{"compound": "MnMg6As2", "space_group": "#143", "method": "MACE-MPA-0 (machine-learned potential)", "formation energy [eV/atom]": -0.15}
{"compound": "PtSn3S7Te", "space_group": "#160", "system": "under uniaxial strain of +1% in the [0001] direction", "method": "DFT-HSE06", "electron effective mass [m_e]": 0.49}